Computed values

| Crystal | Space group | Case | Method | Remark | Formation energy [eV] |
|---|---|---|---|---|---|
| V2ReMoS8 | Pmm2 | neutral S vacancy (next to 2 Mo and 1 V), 24-atom cell, from the pure elements | r²SCAN | doubtful: it includes the strain energy of another functional's geometry | 2.64 |
| CuSrAs | I4$_{1}$md | neutral Cu vacancy, relative to the pure elements, supercell of 54 atoms | r²SCAN+D3(BJ)-ATM | - | 0.29 |
| IrTi$_{3}$ | Fm$\bar{3}$m | neutral interstitial B, Ir-rich environment, 32 atoms per supercell | GGA-PBEsol | - | 0.64 |
| Cu$_{2}$Ca$_{2}$AsSb | P$\bar{6}$m2 | neutral Cu vacancy (next to 3 As), relative to the pure elements, supercell of 24 atoms | r²SCAN+SOC | - | -0.07 |
| YGe2TaO8 | I-4m2 | neutral Ge vacancy (site 2 of 2), 36-atom cell, from the pure elements | SevenNet-0 (machine-learned potential) | doubtful | 9.80 |
| VCrB2 | Amm2 | neutral V vacancy, 28-atom cell, from the pure elements | HSE | doubtful: it includes the strain energy of another functional's geometry | 4.14 |
| Nb2W2S5Se3 | Cm | neutral S vacancy (site 5 of 5), 24-atom cell, from the pure elements | r²SCAN | doubtful: it includes the strain energy of another functional's geometry | 2.46 |
| SnSi$_{3}$ | Cm | neutral interstitial Cu, Sn-rich environment, 40 atoms per supercell | LDA | doubtful: it includes the strain energy of another functional's geometry | 0.91 |
| NbSn$_{3}$TiS$_{10}$ | P3m1 | neutral Ti-on-Sn antisite (site 2 of 3), relative to the pure elements, supercell of 45 atoms | LDA | doubtful: it includes the strain energy of another functional's geometry | -2.41 |
| V$_{6}$HfP$_{4}$ | P$\bar{6}$m2 | neutral P vacancy (9-fold site), relative to the pure elements, supercell of 33 atoms | r²SCAN+SOC | doubtful: it includes the strain energy of another functional's geometry | 3.87 |
| BiRhMg$_{2}$O$_{6}$ | R3 | neutral Mg vacancy (site 2 of 2), relative to the pure elements, supercell of 40 atoms | r²SCAN | - | 7.16 |
| InSc$_{5}$Y$_{2}$N$_{8}$ | R3m | neutral Y vacancy (site 2 of 2), relative to the pure elements, supercell of 48 atoms | r²SCAN+rVV10 | doubtful: it includes the strain energy of another functional's geometry | 9.27 |